First-principles data

GGA-PBEsol predicts that the (001) surface of HfTa2C3 (I4/mmm, tetragonal) (6.7 Å film) has a surface energy per unit area of 1.89 J/m2. DFT-LDA gives the (101) surface of Y2BiO2 (I4/mmm, tetragonal) (11.1 Å film) a vacuum work function of 2.59 eV. PET-OMAD-S (machine-learned potential) predicts that the (11-20) surface of InGaP2 (P3m1, trigonal) (6.1 Å film) has a surface energy per unit area of 0.69 J/m2. GGA-PBE predicts that In4N3Sb (Pmm2, orthorhombic) has an average volume per atom of 19.6 Å3/atom. GGA-PBE gives the (10-10) surface of HfTiN2 (P-3m1, trigonal) (8.0 Å film) a vacuum work function of 4.02 eV. GGA-PBE gives a (110) thin film of KCl (about 8 Å thick, with Rb for the outermost K) an avg. NN distance r_NN of 3.309 Å, a thickness t measured between outermost atomic centres of 5.594 Å and a distance from a substituted site to the nearest host atom in the film of 3.309 Å. GGA-PBEsol gives WMo5 (C2/m, monoclinic) a density of states within about 0.2 eV of the Fermi energy of 0.577 states/eV per atom. MACE-MPA-0 (machine-learned potential) predicts that KNaTeO3 (P3, trigonal) has a formation energy from the elements of -1.62 eV/atom. DFT-LDA gives an isolated sheet of MoSeTe (R3m, rhombohedral) (1 layer) (remark: doubtful) a conduction band minimum below the vacuum level of 3.60 eV. r²SCAN predicts that a neutral Se-on-S antisite in a sheet of GeSSe (48-atom cell, from the pure elements) (remark: doubtful: it includes the strain energy of another functional's geometry) has a defect formation enthalpy ΔH_f of 0.09 eV. GGA-PBE predicts that Ni2GeSi (Pmn21, orthorhombic) (remark: doubtful: it includes the strain energy of another functional's geometry) has a formation energy from the elements of -0.35 eV/atom. DFT-LDA predicts that a neutral missing indium atom in HgAlInS2Se2 (C2, monoclinic) (35-atom cell) has a total magnetization of the cell of 1 μ_B and a largest atomic spin magnetic moment of 0.443 μ_B.